First-principles data

gaseous CrI | PBE0-D3(BJ) | dipole moment: 5.55 D | HOMO energy: -6.16 eV | calculated HOMO-LUMO gap: 3.31 eV | zero-point energy: 1.5 kJ/mol | standard entropy at 298 K: 270 J/(mol K) | harmonic wavenumber of the strongest infrared band: 249 cm-1
clean (0001) surface of ruthenium, reaction Ru(dmbd)(CO)3 → Ru(dmbd)(CO)2* + CO* (Ru(dmbd)(CO)3 = tricarbonyl(2,3-dimethylbutadiene)ruthenium) at a full inhibitor layer of acetylacetone (enol) (bound by Hacac → C5H7O2* + ½ H2; 2.5 per nm²), less one molecule per cell,, 1.57 nm² supercell | optB88-vdW//r2SCAN+rVV10 (remark: not checked against measurements) | reaction energy (from the separated reactants to the adsorbed products): -2.63 eV
WOCl₄* + H* -> WOCl₃* + HCl* step on the Si-terminated tetragonal WSi₂(112) slab | r2SCAN+rVV10//rev-vdW-DF2 (remark: this method puts whole depositions too far uphill; the surface itself rearranges) | reaction energy (each species adsorbed separately): 0.67 eV
breaking of the Si-Ge bond in a cluster model of SiGe, Si(GeH₃)(OH)₂-GeH₃, on reaction with OH⁻ in the aqueous phase, 3 additional explicit water molecules, 1 M etchant, associative mechanism | LC-ωPBE-D3(BJ)/SMD//B3LYP-D4 (remark: this method missed its lab check; ωB97M-V's barriers for Ge and SiGe are far above those from measured etch rates) | Gibbs energy barrier at 25 °C (largest rise from the reactants or any minimum reached first): 52.6 kJ/mol | log10 of the Eyring rate per bond in s⁻¹ (25 °C, 1 mol/L of etchant): 3.6
formation of Al(N(CH₃)₂)2* and N(CH₃)₂* from Al(N(CH₃)₂)3* on the NiAl(110) slab with both Al and Ni in the terminating layer | harmonic transition-state theory on RPBE//rev-vdW-DF2 | log10 of the forward rate constant in s⁻¹ (200 °C): 6.6 | log10 of the forward rate constant in s⁻¹ (300 °C): 7.7 | log10 of the forward rate constant in s⁻¹ (400 °C): 8.6 | log10 of the backward rate constant in s⁻¹ (300 °C, per site at unit coverages): 11.0 | log10 of the reaction probability per collision from the gas (300 °C): -5.6
the gas-phase silylation RuCp2 + SiH4 → Ru(SiH3)Cp + CpH | transition-state theory with Eckart tunneling on PBE0-D3(BJ)//ωB97X-D3(BJ) (remark: not checked against measurements; in ωB97M-V at 300 °C it's limited by the products' separation, so only an upper bound) | log10 of the rate constant in cm³ molecule⁻¹ s⁻¹ (100 °C, high-pressure limit): -50.6 | log10 of the rate constant in cm³ molecule⁻¹ s⁻¹ (200 °C, high-pressure limit): -41.0 | log10 of the rate constant in cm³ molecule⁻¹ s⁻¹ (300 °C, high-pressure limit): -34.7 | log10 of the rate constant in cm³ molecule⁻¹ s⁻¹ (400 °C, high-pressure limit): -30.4
gas-phase dissociative electron attachment e⁻ + SnEt2Cl2 → SnEtCl2 + C2H5⁻ | ωB97M-V//ωB97X-D3(BJ) (remark: not checked against measurements) | thermochemical threshold energy at 0 K: 2.95 eV
amorphous In-Ga-Zn oxide (In:Ga:Zn = 10:1:1), O atom (bonded to 4 In at 2.02 to 2.63 Å), defect-free, quenched sample 3 | r²SCAN (remark: such values missed their lab check; a learned potential made the glass) | quadrupole coupling C_Q of ¹⁷O: 3.34 MHz | field-gradient asymmetry η: 0.69